At the PBEsol level, substitutional La on the Ti site in the TiN(001)/m-HfO<sub>2</sub>(010)/TiN(001) metal–insulator–metal stack (1.0 Å from the electrode's outer plane at interface 1, at a site bonded to 5 N + 1 O, 9.4×10¹³ per cm²) (remark: one site in one model; includes a wider rearrangement of the stack; not checked against measurements) shows a defect formation energy at the Fermi energy of the electrode relative to double-hcp lanthanum and hcp titanium of 0.74 eV.
At the r2SCAN level, Al on W's site in a stack of monoclinic HfO2(010) between W(110) electrodes with 5.6 more O per nm² (in the electrode's outer plane at interface 1, at a site bonded to 1 O + 10 W, 9.4×10¹³ per cm²) (remark: one site in one model; not checked against measurements) shows a formation energy at the electrode's Fermi level (against fcc Al and bcc W) of -0.85 eV.
According to r2SCAN, C on O's site in a stack of amorphous Al2O3 between Mo(110) electrodes with 6.2 more O per nm² (8.9 Å from the electrode's outer plane at interface 1, in the amorphous Al2O3, at a site bonded to 3 Al, 8.9×10¹³ per cm²) (remark: one site in one model; a lone defect's would differ; not checked against measurements) has an E<sub>form</sub> at the electrode E<sub>F</sub> vs. graphite and molecular O<sub>2</sub> of 7.98 eV.